{"compound": "Te5Se3O18", "space_group": "R3", "method": "DFT-r2SCAN", "remark": "doubtful: it includes the strain energy of another functional's geometry", "mixing energy relative to Te4O9 and Se4O9 in the R-3 structure [meV atom⁻¹]": -31.34}